* Mg3SnPb2S3Se3 (space group #8): PBEsol (remark: doubtful: it includes the strain energy of another functional's geometry) energy relative to the composition-weighted average of MgPbSSe and MgSnSSe in their R3m forms 0.920 meV atom⁻¹